Calculated properties

compound  space group  case  theory  remark  result
Ti<sub>5</sub>Ni<sub>5</sub>Ge<sub>6</sub>  Pm  neutral Ge<sub>Ni</sub> defect (site 2 of 4), 32-atom cell, from the pure elements  LDA  doubtful: it includes the strain energy of another functional's geometry  defect formation enthalpy ΔH<sub>f</sub> -0.15 eV
GeAsF5  P1  -  vdW-DF3-opt2  -  volume per atom 16.0 A^3/atom
AgPSe  Pnma  (100) surface, 12.3 Å film  PBEsol  -  electronic DOS in a window of about ±0.2 eV centered on the Fermi energy 0.150 states/eV per atom
Mn<sub>4</sub>FePtNi<sub>4</sub>  P4/m  (110) surface, 18.8 Å film  WC  -  electronic DOS in a window of about ±0.2 eV centered on the Fermi energy 0.728 states/eV per atom; spin polarization near the Fermi level -42.28 %; max. atomic spin moment m<sub>s</sub> 4.213 Bohr magnetons
Cu<sub>4</sub>ZrS<sub>4</sub>  I-42m  (001) surface, 21.4 Å film  HSE06  -  surface energy per unit area 0.19 J m-2
CaCoNi<sub>2</sub>Ga<sub>4</sub>  R-3m  (11-20) surface, 4.0 Å film  PBEsol  -  workfunction 4.23 eV
Mg<sub>2</sub>InAl<sub>3</sub>O<sub>8</sub>  C2/m  Sc<sub>Al</sub> defect (4-fold site), 1 in 6  r2SCAN  -  calculated widest band gap in the vicinity of the Fermi level 4.245 eV; calculated HOMO-LUMO gap 4.245 eV
Sr<sub>2</sub>Ni<sub>2</sub>As<sub>2</sub>N  P-1  -  MACE-MPA-0 (machine-learned potential)  -  volume per atom 19.2 A^3/atom